Task: estimate the DFT-r2SCAN result for Rh3SnB in No. 140.
Answer: states at the Fermi level per eV per atom of its element (Rh 4d) 0.39, states at the Fermi level per eV per atom of its element (Sn 5s) 0.020, states at the Fermi level per eV per atom of its element (Sn 5p) 0.067 and states at the Fermi level per eV per atom of its element (B 2p) 0.047

Task: estimate the DFT-r2SCAN result for LaZrSn in No. 129.
Answer: states at the Fermi level per eV per atom of its element (La 5d) 0.61, states at the Fermi level per eV per atom of its element (La 4f) 0.059, states at the Fermi level per eV per atom of its element (Zr 4d) 0.61, states at the Fermi level per eV per atom of its element (Sn 5s) 0.008 and states at the Fermi level per eV per atom of its element (Sn 5p) 0.22